* CaNb(PO4)2 in C2/m: HSE theoretical min. direct gap 2.48 eV
* Hf3Cu4Si4 in Immm: r²SCAN DOS at the Fermi level (SOC included) 0.27 per eV per atom, spin-orbit-corrected cohesive energy E_coh 5.27 eV/atom